CrSb2 in #58, (010) surface, 6.8 Å thick by PBEsol => N(E) within ~0.2 eV of E_F 0.706 states/eV per atom, spin polarization ratio near the Fermi energy 45.37 %, max. atomic spin moment m_s 3.334 μ_B
SrAl4 in I4/mmm, (100) surface, 4.4 Å film by PBE (remark: doubtful) => N(E) within ~0.2 eV of E_F 0.597 states/eV per atom
YB6 in #221, (111) surface, 7.0 Å thick by r2SCAN (remark: doubtful) => N(E) within ~0.2 eV of E_F 0.078 states/eV per atom
ZrP2 in #62, (010) surface, 5.2 Å thick by PBEsol => N(E) within ~0.2 eV of E_F 0.247 states/eV per atom
Au, (111)-oriented film, around 12 angstroms thick, outermost gold swapped out for platinum by PBEsol => N(E) within ~0.2 eV of E_F 0.502 states/eV per atom
AlNi, (110)-oriented film, around 14 angstroms thick, outermost aluminum swapped out for magnesium by LDA => N(E) within ~0.2 eV of E_F 0.448 states/eV per atom
TiAl4 in C2/m, (100) surface, 10.9 Å film by WC => N(E) within ~0.2 eV of E_F 0.546 states/eV per atom
NbTiSi4 in #22, (110) surface, 8.3 Å thick by revPBE => N(E) within ~0.2 eV of E_F 0.519 states/eV per atom
Ti2CN in #123, (110) surface, 4.3 Å thick by LDA => N(E) within ~0.2 eV of E_F 0.374 states/eV per atom
α-Sc by rSCAN => N(E) within ~0.2 eV of E_F 1.832 states/eV per atom, mean Fermi velocity ⟨v_F⟩ 2.475 10⁵ m/s
FeSi, (10-10)-oriented film, around 7 angstroms thick, outermost silicon swapped out for lead by LDA => N(E) within ~0.2 eV of E_F 1.160 states/eV per atom, spin polarization ratio near the Fermi energy -34.79 %, max. atomic spin moment m_s 1.565 μ_B
Ru2ThGe2 in #139, (100) surface, 6.4 Å thick by PBEsol => N(E) within ~0.2 eV of E_F 0.852 states/eV per atom
Ni2GeNb in Pmmn, (100) surface, 6.0 Å film by PBE => N(E) within ~0.2 eV of E_F 0.956 states/eV per atom
Ti3Hf in #44, (100) surface, 4.5 Å thick by PBE => N(E) within ~0.2 eV of E_F 1.730 states/eV per atom
SrCdSi3 in I4mm, (100) surface, 4.6 Å film by PBEsol (remark: doubtful) => N(E) within ~0.2 eV of E_F 0.394 states/eV per atom
PdPtSi2 in Pmn21, (100) surface, 5.4 Å film by revPBE => N(E) within ~0.2 eV of E_F 0.416 states/eV per atom